Computed values

harmonic transition-state theory on RPBE//rev-vdW-DF2 predicts that the decomposition Ti(C2H5)I3* → Ti(C2H4)I3* + H* over Al-terminated γ-TiAl(110) (remark: may include the slab's own magnetism; further bonds break past the saddle) has a log10 k_f(200 °C) in s⁻¹ of 5.0, a log10 k_f(300 °C) in s⁻¹ of 6.4, a log10 k_f(400 °C) in s⁻¹ of 7.4 and a log10 k_b (s⁻¹ per site, unit coverages) at 300 °C of 7.7.
ωB97M-V//ωB97X-D3(BJ) gives the gas-phase dissociative electron attachment e⁻ + ZrHCl2 → ZrHCl⁻ + Cl (remark: not checked against measurements) a thermochemical threshold at 0 K of 4.23 eV.
a collision-limit estimate on r2SCAN-D4//PBE0-D3(BJ) predicts that the gas-phase reaction W(iPr)Cl5 → WCl5 + iPr (remark: not checked against measurements; spin-orbit coupling is treated only roughly; at the collision or kT/h limit) has a log10 of the upper-bound first-order rate constant (s⁻¹) in the high-pressure limit at 400 °C of 13.1.
ωB97M-V/SMD//B3LYP-D4 predicts that the cleavage of the Ge–H bond in the SiGe cluster model Ge(SiH3)F2–H by HF in aqueous solution (with 3 extra explicit water molecules and 1 M etchant, via an associative route) (remark: this method missed its lab check; ωB97M-V's barriers for Ge and SiGe are far above those from measured etch rates) has an effective activation Gibbs energy at 25 °C (maximum rise above the lowest preceding minimum, reactants included) of 118.9 kJ/mol, a log10(k_Eyring/s⁻¹) per bond at 25 °C with 1 mol/L etchant of -8.0 and an Eyring log(k_2/M⁻¹ s⁻¹) per bond at 25 °C and infinite dilution of -8.0.
HSE06 on r2SCAN geometries gives an O atom (neighbours In at 2.12 Å (which has 4 O), In at 2.19 Å (5 O), In at 2.26 Å (4 O), In at 2.46 Å (5 O); 2.33 Å from the defect) at an O vacancy (charge 0; the missing O was bonded to 4 In; nearest metals In at 1.5 Å, In at 2.1 Å, In at 2.2 Å, In at 2.6 Å and Zn at 3.7 Å) in In-Ga-Zn oxide (amorphous, 5:1:6 metal atomic ratio) (remark: such values missed their lab check; a learned potential made the glass) a ¹⁷O quadrupole coupling C_Q (eQV_zz/h) of 3.33 MHz and an EFG tensor asymmetry of 0.22.
harmonic transition-state theory on rev-vdW-DF2 gives the elementary step CH2C(C)NCHC* + * → CHC(C)NCHC* + H* on Ni(111) (remark: this method missed its lab check on barriers) a log10 k_f(200 °C) in s⁻¹ of 7.5, a log10 k_f(300 °C) in s⁻¹ of 8.6, a log10 k_f(400 °C) in s⁻¹ of 9.3 and a log10 k_b (s⁻¹ per site, unit coverages) at 300 °C of 8.4.
HSE06 on r2SCAN geometries predicts that an O atom (bonded to 3 Ga; 3.18 Å from the defect) at interstitial H (charge +1; as a hydroxyl; nearest metals Ga at 2.4 Å, Ga at 2.5 Å, Ga at 2.8 Å, Ga at 3.3 Å and Ga at 3.3 Å) in a-Ga2O3 (remark: such values missed their lab check; a learned potential made the glass; includes a lasting rearrangement of the glass) has a ¹⁷O quadrupole coupling C_Q (eQV_zz/h) of 5.77 MHz.
r2SCAN+rVV10 gives a 5-layer stack of BN in Ab Bc Ca Ab Bc stacking (sites lettered from the bottom, anions in capitals) (remark: not checked against measurements) a difference in mean electrostatic potential at the atomic sites (layer 5 minus layer 4, counted from the bottom) of 93.9 mV and an interlayer electron transfer from layer 4 up to layer 5 of -2.94 ×10¹² cm⁻².
rev-vdW-DF2 predicts that the carbon-depositing step CCCC* → CCC* + C* on mixed aluminum/rhodium-terminated RhAl(110) (remark: this method missed its lab check) has an energy barrier for the surface reaction from the adsorbed initial state of 2.33 eV.
RPA+rSE@PBEsol//r2SCAN+rVV10 gives HfCl4 on wurtzite ZnO(0001) hydroxylated with 5.6 bridging OH per square nanometre (undissociated, 0.92 molecules/nm²) (remark: not checked against measurements; the slab has an unscreened polarization field; a bond of the surface opens) a binding energy to the surface (negative if bound) of -3.61 eV.
r2SCAN ΔSCF on r2SCAN+rVV10 geometries predicts that a C atom (in C4F5; bonded to 2 F and 2 C) of reacted hexafluorobutadiene (split into C5H3F5 (with CH3 from the slab, with no bond to the surface) and F (on Si)) on CH3-terminated amorphous SiO2 (4.1 Si-CH3 nm⁻²) (areal coverage of 0.69 per square nanometer) (remark: its lab check passed, but had no case like this; one small patch, and a learned potential made the glass; other products may be lower) has a BE(C 1s) relative to E_vac of the surface prior to adsorption (single-line experimental calibration) of 295.53 eV.
r2SCAN+rVV10 gives polar orthorhombic (Pca21) Hf0.5Zr0.5O2 with Gd on 6.25% of the cation sites and compensating vacancies on 1.56% of the O sites ((111) film at 0% biaxial strain, one quasi-random Hf15Zr15Gd2O63 cell) a cell volume per cation of 33.96 Å3, a d_polar, anion average, referenced to fluorite sites of 0.273 Å and an average in-plane stress (positive = tensile, negative = compressive) of 0.2 GPa.
transition-state theory with Eckart tunneling on PW6B95-D3(BJ)//ωB97X-D3(BJ) predicts that the gas-phase protolysis MoH2Cp2 + HCl → MoH2CpCl + CpH (remark: the same calculation in ωB97M-V missed its lab check on rates) has a log10(k_∞/cm³ molecule⁻¹ s⁻¹) at 100 °C of -28.9, a log10(k_∞/cm³ molecule⁻¹ s⁻¹) at 200 °C of -25.5, a log10(k_∞/cm³ molecule⁻¹ s⁻¹) at 300 °C of -23.3 and a log10(k_∞/cm³ molecule⁻¹ s⁻¹) at 400 °C of -21.8.
HSE06 on r2SCAN geometries gives 4H-SiC (P63mc) with Ga on 2.78% of the C sites (1.3×10²¹ cm⁻³) (periodic array of neutral dopants, site beside 4 Si (hexagonal), at the undoped r2SCAN lattice, site symmetry 3m, no spin-orbit coupling) (remark: not checked against measurements; another form is close in energy, and other methods may prefer it; the valence band edge is ill-defined) a calculated mean energy of the minority-spin Ga p level in the gap (above the valence band edge) of 0.76 eV, a calculated bottom of the minority-spin Ga p level in the gap (above the valence band edge) of 0.64 eV, a calculated top of the minority-spin Ga p level in the gap (above the valence band edge) of 0.810 eV, a filling of the minority-spin Ga p level in the gap of 100 % and a share on Ga of the minority-spin Ga p level in the gap of 32 %.
HSE06-D3(BJ)//r2SCAN+rVV10 gives the reaction H2S(g) → SH* + H* (dissociative adsorption) at the two atoms of one dimer (bare Si and bare Si) on otherwise Cl-saturated Si(001)(2×1) (2.36 nm² supercell) (remark: r2SCAN+rVV10 missed its lab check on barriers) an energy barrier measured from the adsorbed state of 0.27 eV, a transition-state energy relative to the separated reactants of -1.01 eV and a reverse reaction barrier of 1.81 eV.
ωB97M-V//ωB97X-D3(BJ) predicts that gaseous NbI4 (name: niobium tetraiodide) has a Nb(4d) character of the attached electron's orbital at the anion's equilibrium geometry of 68 %, an I(5p) character of the attached electron's orbital at the anion's equilibrium geometry of 28 % and an RMS radius of the excess-electron orbital in the relaxed anion of 1.9 Å.
ωB97X-D3(BJ) predicts that gaseous Hf(SH) (name: (sulfanyl)hafnium) (remark: the neutral has a lower form) has a charge on the Hf atom from Hirshfeld population analysis (HPA) of 0.18 e, a hydrosulphide ligand charge (Hirshfeld) of -0.18 e, a Hirshfeld atomic spin population of hafnium of 0.98 and a Hirshfeld spin population on the sulfanyl ligand of 0.02.
r2SCAN predicts that Pca2₁ ZrO2 with 12.5% Ce on the cation sites ((001) thin film under +2% epitaxial strain, equal biaxial, one Zr28Ce4O64 SQS supercell, single-domain, Cartesian 1 along the longest lattice vector of the polar cell, 3 along +P with fluorite as the zero of polarization) (remark: not checked against measurements) has a C11 of 187 GPa, a C22 of 341 GPa, a C33 of 334 GPa, a C23 of 110 GPa, a C13 of 57 GPa and a C12 of 55 GPa.
RPBE ΔSCF on r2SCAN+rVV10 geometries gives a C atom (bonded to 3 H and C; one of 2 alike) of intact adsorbed AlMe2(OiPr) on bare RuAl(110) (coverage 1.00 per nm²) (remark: its lab check passed, but had no case like this; at best metastable, as a reacted form is lower) a binding energy of the C 1s photoemission line (zero at the Fermi level, calibrated using one measured line) of 284.63 eV.
DD-PBE0 + transition-state theory with r2SCAN prefactors gives H_i in a-In-Ga-Zn-O (In:Ga:Zn = 1:1:2) (site-averaged) (remark: a learned potential made the glass; not checked against measurements; in r2SCAN it would probably ionise first at some sites) a log10 rate constant (s⁻¹) at 100 °C for M–H → M′–H transfer over the lowest barrier, q = -1 of 2.4, a log10 rate constant (s⁻¹) at 250 °C for M–H → M′–H transfer over the lowest barrier, q = -1 of 5.5 and a log10 rate constant (s⁻¹) at 400 °C for M–H → M′–H transfer over the lowest barrier, q = -1 of 7.2.
r2SCAN gives antipolar orthorhombic (Pbca) Hf0.5Zr0.5O2 with La on 6.25% of the cation sites and compensating vacancies on 1.56% of the O sites (stress-free, one quasi-random Hf15Zr15La2O63 cell) (remark: not checked against measurements) an energy relative to the polar orthorhombic Pca2_1 phase of -6.0 meV per formula unit.
LDA predicts that monoclinic (P21/c) ZrO2 with Ce on 6.25% of the cation sites (clamped to the polar phase's (111) plane at -3% biaxial strain, in its own lowest orientation, one quasi-random Zr30Ce2O64 cell) (remark: not checked against measurements) has a direction-averaged clamped-strain static permittivity of 21.1, a low-frequency clamped dielectric constant normal to the film, long axis at about 55° and twofold axis at about 55° to the normal, normal within its acute angle of 22.5, an average ion-clamped dielectric constant ε_∞ of 5.54, a lowest principal static dielectric constant at constant strain of 17.0, an intermediate principal static κ at fixed strain of 21.3 and a highest principal component of the static clamped-strain permittivity of 24.9.
harmonic transition-state theory on rev-vdW-DF2 predicts that the reaction RuO(cod)* → RuO* + cod* on Ru(0001) (cod: 1,5-cyclooctadiene) (remark: this method missed its lab check on barriers; the saddle has no imaginary mode on a rigid slab; DFT didn't follow the whole path) has a log10 k_f(200 °C) in s⁻¹ of -1.8, a log10 k_f(300 °C) in s⁻¹ of 0.6, a log10 k_f(400 °C) in s⁻¹ of 2.2 and a log10 k_b (s⁻¹ per site, unit coverages) at 300 °C of 1.5.
transition-state theory on optB88-vdW//r2SCAN+rVV10 predicts that (diisopropylamino)silane adsorbed on a full inhibitor layer of butanethiol (bound by BuSH → C4H9* + S* + ½ H2; 2.7 per nm²), less one molecule per cell, on bare W(110) (1.48 nm² cell) (remark: not checked against measurements; with estimated vibrations) has an Arrhenius activation energy E_a,des for desorption of the intact molecule, T = 250 °C of 2.72 eV, a log10 of the rate coefficient for molecular desorption in s⁻¹ at 150 °C of -13.7, a log10 of the rate coefficient for molecular desorption in s⁻¹ at 250 °C of -7.5 and a log10 of the rate coefficient for molecular desorption in s⁻¹ at 350 °C of -3.3.
optB88-vdW//r2SCAN+rVV10 predicts that the reaction [C6H6N]* + HfCl4 → Cl* + [C6H6N]HfCl3 at a full inhibitor layer of aniline (bound by aniline + OH* → C6H6N* + H2O; 4.2 per nm²) on Cu2O(100) with 5.6 bridging OH per nm² (a model of copper's native oxide) (1.43 nm² cell) (remark: not checked against measurements; from a constrained structure, not a true saddle) has a transition-state energy relative to the separated reactants of 1.07 eV and a reaction barrier from the adsorbed state of 1.61 eV.
scalar-relativistic PBE0 predicts that a two-atom system of uncharged Na and Pt in free space (lowest-energy electronic solution found, vs. two non-interacting atoms) (remark: not checked against measurements) has an interatomic potential energy U(r) at r = 0.25 Å of 8168.2 eV, an interatomic potential energy U(r) at r = 0.3 Å of 5216.9 eV, an interatomic potential energy U(r) at r = 0.35 Å of 3500.2 eV, an interatomic potential energy U(r) at r = 0.4 Å of 2444.0 eV, an interatomic potential energy U(r) at r = 0.45 Å of 1749.8 eV and an interatomic potential energy U(r) at r = 0.5 Å of 1271.7 eV.
scalar-relativistic r2SCAN predicts that a two-atom system of uncharged Mn and Pd in free space (positive sign corresponds to δ+ on Pd, lowest electronic state obtained) has a dipole moment at R = 1.2 Å of 0.06 D, a dipole moment at R = 1.3 Å of -0.04 D, a dipole moment at R = 1.4 Å of -0.63 D, a dipole moment at R = 1.5 Å of -0.90 D, a dipole moment at R = 1.6 Å of -0.92 D and a dipole moment at R = 1.8 Å of -0.76 D.
LAK on r2SCAN geometries predicts that an In atom (neighbours O at 2.11, 2.13, 2.14 and 2.22 Å; nearest metal Ga at 3.14 Å; 1.69 Å from the defect) with the most spin in its sphere at an O vacancy holding one H (charge 0; as H on metal; the missing O was bonded to 1 In, 1 Ga and 2 Zn; nearest metals In at 1.7 Å, In at 2.2 Å, In at 2.3 Å, Zn at 2.9 Å and Ga at 3.4 Å) in In-Ga-Zn oxide (amorphous, 4:2:3 metal atomic ratio) (remark: a learned potential made the glass; this form is never the stable one in HSE06) has a s-orbital spin population in the atom's PAW sphere of 0.078 electrons, a p component of the local spin magnetization in the PAW sphere of 0.084 electrons and a local d spin magnetization in the PAW sphere of 0.007 electrons.
r2SCAN with semicore states gives an O atom (bonded to 3 Ga at 1.87 to 1.93 Å) in a-InGaZnO4 (cooling rate 3 K/ps) (undefected host, quenched structure no. 8) (remark: such values missed their lab check; a learned potential made the glass) a ¹⁷O quadrupole coupling C_Q (eQV_zz/h) of 4.75 MHz.
RPBE + dilute-defect thermodynamics with r2SCAN vibrations gives a native Si interstitial (Si_i) in Hf2Si [#140] (non-split, open-site interstitial, lowest E_f of those found) (remark: not checked against measurements) a log₁₀ of the thermal-equilibrium defect concentration per lattice site at 400 °C at exact stoichiometry of -30.3, a log10 of the equilibrium defect concentration per lattice site at 400 °C with 0.2 at.% excess Hf of -44.8 and a log10 of the equilibrium defect concentration per lattice site at 400 °C with 0.2 at.% excess Si of -20.4.
rev-vdW-DF2 gives an ordered monolayer of the phosphonic acid C12H27O3P (R-PO(OH)2 → RPO3H* + ½ H2, R = dodecyl) on bare Cu(100) (3.94 molecules per nm², 1 per cell) (remark: this kind of calculation missed its lab check; such tilts were far too large) an angle between the chain axis and the surface normal of 48 deg.
transition-state theory on r2SCAN+rVV10 predicts that the reaction B-N + NH3 → B-NH2 + H-N of one molecule with one B-N bond in amorphous Si28B24N54C8H10 cell representing SiBCN with 8 at.% H (at a representative 1.58 Å B–N bond, attacked B coordinated by 3 N, leaving N by 3 B and 1 Si at 103°, 106° and 136° to the bond) (remark: not checked against measurements; the glass is a bond-switching model; other bonds change too; this glass's gap and easiest reactions may be those of defects; no tunnelling or back reaction) has a base-10 logarithm of the per-bond reaction rate in s⁻¹ under equilibrium with the gas phase (p = 1 bar, T = 400 °C) of -10.0 and a base-10 logarithm of the per-bond reaction rate in s⁻¹ under equilibrium with the gas phase (p = 1 bar, T = 900 °C) of -4.0.